Simulation summary

Within GGA-PBEsol, MgTiO3 in C2/m (+3% biaxial strain in the (001) plane) is found to have a distance from O to its farthest first-shell neighbor of 2.435 Å and a (001) out-of-plane strain of -2.520 %. Y8O8STe3 in #123 (external pressure of 8 GPa) was studied in PBE0@PBE, where its theoretical E_gap equals 2.76 eV. Within GFN1-xTB (tight binding), a nanosheet of ordered NbSe1.5S0.5 (biaxially strained in plane by +2.25%) is found to have a density of states N(E) averaged over approximately EF ± 0.2 eV of 1.421 states/eV per atom, a total energy per atom referenced to zero strain of 6.656 meV/atom and a mean normal membrane stress (tension positive) of 1.387 N/m. cubic lithium bismuthide in #225 was studied in DFT-LDA, where its bulk elastic modulus equals 34 GPa. Within GGA-PBEsol, the V-Cu-Al compound V2CuAl in #156 is found to have a theoretical E_gap of 0.00 eV. GaAlAsSb in R3m (+2% uniaxial strain along [0001], other dimensions held) was studied in GGA-PBEsol, where its total energy per atom referenced to zero strain equals 3.655 meV/atom and its uniaxial stress (tension positive) equals 2.329 GPa. Within GGA-PBE, YSc2In3N6 in C2/m (+1.5% biaxial strain in the (010) plane) is found to have an electron effective mass m* of 0.21 m_e. Within GGA-PBE, the chromium iron silicide Cr3FeSi4 in #146 is found to have a V/N of 11.9 Å³/atom.